{"compound": "tetragonal TiZrSr₂O₆", "space_group": "I4/m, no. 87", "method": "PBEsol", "density [g/cm³]": 5.340, "mean distance to the nearest neighbour [Å]": 2.099, "lattice constant a [Å]": 5.619, "lattice constant c [Å]": 8.085, "shortest distance from Ti to another atom [Å]": 1.960}
{"compound": "ScB2N3", "space_group": "R32", "method": "rVV10", "density [g/cm³]": 2.718, "mean distance to the nearest neighbour [Å]": 1.562, "lattice constant a [Å]": 4.610, "lattice constant c [Å]": 21.63, "mean distance from the Sc site to its 3 nearest neighbours [Å]": 1.942}
{"compound": "trigonal IrCo₂Si₆", "space_group": "P3̄m1, no. 164", "method": "PBEsol", "density [g/cm³]": 6.599, "mean distance to the nearest neighbour [Å]": 2.296, "lattice constant a [Å]": 3.830, "lattice constant c [Å]": 9.481, "mean distance from the Ir site to its 8 nearest neighbours [Å]": 2.442}
{"compound": "rhombohedral ZrHfSnSrO₆", "space_group": "R3m, no. 160", "method": "PBE", "density [g/cm³]": 6.479, "mean distance to the nearest neighbour [Å]": 2.129, "lattice constant a [Å]": 5.891, "lattice constant c [Å]": 14.63, "mean distance from the Sn site to its 3 nearest neighbours [Å]": 2.297}
{"compound": "trigonal SnTiS₂Se₂", "space_group": "P3m1, no. 156", "method": "rev-vdW-DF2", "density [g/cm³]": 4.745, "mean distance to the nearest neighbour [Å]": 2.574, "lattice constant a [Å]": 3.611, "lattice constant c [Å]": 12.04, "mean distance from the Ti site to its 6 nearest neighbours [Å]": 2.575}
{"compound": "LiSbS3", "space_group": "R3c", "method": "r2SCAN", "density [g/cm³]": 3.697, "mean distance to the nearest neighbour [Å]": 2.482, "lattice constant a [Å]": 6.395, "lattice constant c [Å]": 17.11, "mean distance from the Sb site to its 3 nearest neighbours [Å]": 2.470}
{"compound": "HgCdS2", "space_group": "P4/mmm", "method": "PBEsol", "density [g/cm³]": 7.791, "mean distance to the nearest neighbour [Å]": 2.715, "lattice constant a [Å]": 3.847, "lattice constant c [Å]": 5.430, "mean distance from the Hg site to its 6 nearest neighbours [Å]": 2.719}
{"compound": "hexagonal Sn₂InCo", "space_group": "P6̄m2, no. 187", "method": "r2SCAN", "density [g/cm³]": 7.790, "mean distance to the nearest neighbour [Å]": 2.639, "lattice constant a [Å]": 4.250, "lattice constant c [Å]": 11.21, "mean distance from the Co site to its 8 nearest neighbours [Å]": 2.633}
{"compound": "orthorhombic NiHfGe₂Si₂", "space_group": "F222, no. 22", "method": "PBE", "density [g/cm³]": 7.702, "mean distance to the nearest neighbour [Å]": 2.687, "lattice constant a [Å]": 5.038, "lattice constant b [Å]": 8.173, "lattice constant c [Å]": 9.185, "mean distance from the Hf site to its 10 nearest neighbours [Å]": 2.771}
{"compound": "ReMoO6", "space_group": "P4mm", "method": "PBEsol", "density [g/cm³]": 5.815, "mean distance to the nearest neighbour [Å]": 1.843, "lattice constant a [Å]": 5.333, "lattice constant c [Å]": 3.797, "mean distance from the Re site to its 5 nearest neighbours [Å]": 1.864}
{"compound": "monoclinic NbVC", "space_group": "P2/m, no. 10", "method": "LDA", "density [g/cm³]": 7.203, "mean distance to the nearest neighbour [Å]": 2.046, "lattice constant a [Å]": 4.699, "lattice constant b [Å]": 3.016, "lattice constant c [Å]": 5.090, "β of the conventional cell [°]": 94.98}
{"compound": "rhombohedral ordered In₀.₅Al₀.₅Sb", "space_group": "R3m, no. 160", "method": "LDA", "density [g/cm³]": 5.137, "mean distance to the nearest neighbour [Å]": 2.687, "lattice constant a [Å]": 4.449, "lattice constant c [Å]": 21.79, "mean distance from the Al site to its 4 nearest neighbours [Å]": 2.683}
{"compound": "tetragonal Au₂LaSi₂", "space_group": "I4/mmm, no. 139", "method": "PBE", "density [g/cm³]": 9.865, "mean distance to the nearest neighbour [Å]": 2.651, "lattice constant a [Å]": 4.384, "lattice constant c [Å]": 10.32, "mean distance from the Au site to its 4 nearest neighbours [Å]": 2.597, "measured": "a = 4.337, c = 10.18 Å (ThCr2Si2 type, X-ray powder diffraction)"}
{"compound": "orthorhombic Pb₇S₂Se₅", "space_group": "Immm, no. 71", "method": "PBE", "density [g/cm³]": 7.761, "mean distance to the nearest neighbour [Å]": 3.053, "lattice constant a [Å]": 4.352, "lattice constant b [Å]": 6.160, "lattice constant c [Å]": 30.48, "mean distance from the Pb site to its 6 nearest neighbours [Å]": 3.079}
{"compound": "Fe3P", "space_group": "I-4", "method": "PBE", "density [g/cm³]": 7.373, "mean distance to the nearest neighbour [Å]": 2.264, "lattice constant a [Å]": 9.044, "lattice constant c [Å]": 4.373, "mean distance from the Fe site to its first shell of neighbours [Å]": 2.566, "measured": "density 7.11 g/cm³ (Fe3P type), a = 9.107, c = 4.46 Å (tetragonal)"}
{"compound": "HfZr3S8", "space_group": "R-3m", "method": "PBE", "density [g/cm³]": 4.816, "mean distance to the nearest neighbour [Å]": 2.699, "lattice constant a [Å]": 4.422, "lattice constant c [Å]": 43.28, "mean distance from the S site to its 4 nearest neighbours [Å]": 2.707}